Calculated properties

- RhCo2Ni2 [Immm, orthorhombic]: r2SCAN+rVV10 (remark: doubtful: it includes the strain energy of another functional's geometry) mixing energy relative to RhCo4 and RhNi4 in the Immm structure 2.148 meV per atom